DFT results

Q: What does rev-vdW-DF2 give for 1T-WS2?
A: The density is 7.682 g cm⁻³, the mean nearest-neighbour distance is 2.429 Å, the a is 3.204 Å, the c lattice constant is 6.029 Å and the average of the 6 shortest interatomic distances from the W site is 2.429 Å.
As measured, WS2 (C7, P63/mmc) has a density of 7.5 g/cm³.